Computed values

At the detailed balance with unit sticking on rev-vdW-DF2 level, CH3 adsorbed on Al-terminated Ni2Al3(10-11) (remark: this method missed its lab check on binding energies) shows a log₁₀ of the desorption rate coefficient in s⁻¹ at 200 °C of -11.2, a log₁₀ of the desorption rate coefficient in s⁻¹ at 300 °C of -6.6 and a log₁₀ of the desorption rate coefficient in s⁻¹ at 400 °C of -3.3.
At the detailed balance with unit sticking on r²SCAN+rVV10//rev-vdW-DF2 level, the CH2CH2CH2CHCH ring adsorbed on Ir(100) (remark: the same calculation in rev-vdW-DF2 missed its lab check on binding energies) shows a log₁₀ of the desorption rate coefficient in s⁻¹ at 200 °C of -5.2, a log₁₀ of the desorption rate coefficient in s⁻¹ at 300 °C of -1.1 and a log₁₀ of the desorption rate coefficient in s⁻¹ at 400 °C of 1.6.
According to detailed balance with unit sticking on optB88-vdW//rev-vdW-DF2, Co(tmeda)Cl2 adsorbed on Si-terminated CoSi2(111) (tmeda: tetramethylethylenediamine) (remark: the same calculation in rev-vdW-DF2 missed its lab check on binding energies; some starts fell apart, so it may be short-lived) has a log₁₀ of the desorption rate coefficient in s⁻¹ at 200 °C of -5.0, a log₁₀ of the desorption rate coefficient in s⁻¹ at 300 °C of -0.8 and a log₁₀ of the desorption rate coefficient in s⁻¹ at 400 °C of 2.1.
At the detailed balance with unit sticking on r²SCAN+rVV10//rev-vdW-DF2 level, AlH2(EtCp) adsorbed on Al/Ru-terminated RuAl(110) (remark: the same calculation in rev-vdW-DF2 missed its lab check on binding energies; an adsorbate's ring lies on the surface, and has nearly left its metal; the slab's lower magnetic state isn't used) shows a log₁₀ of the desorption rate coefficient in s⁻¹ at 200 °C of -33.0, a log₁₀ of the desorption rate coefficient in s⁻¹ at 300 °C of -23.8 and a log₁₀ of the desorption rate coefficient in s⁻¹ at 400 °C of -17.4.